Task: estimate the DFT (r2SCAN) result for BaZnB2O5 (C2).
Answer: electron occupation of the 5p subshell per barium atom 5.9, occupied Ba 5p band center relative to the valence band maximum -10.55 eV, electron occupation of the 3d subshell per zinc atom 9.9, occupied Zn 3d band center relative to the valence band maximum -4.32 eV, electron occupation of the 2p subshell per boron atom 1.1 and occupied B 2p band center relative to the valence band maximum -4.80 eV

Q: What does r2SCAN+rVV10 give for RbK2TlI4 (P2/m)?
A: The average volume of rubidium atoms by Bader partitioning is 29.7 Å³, the average volume of potassium atoms by Bader partitioning is 23.0 Å³, the average volume of thallium atoms by Bader partitioning is 35.1 Å³ and the average volume of iodine atoms by Bader partitioning is 60.3 Å³.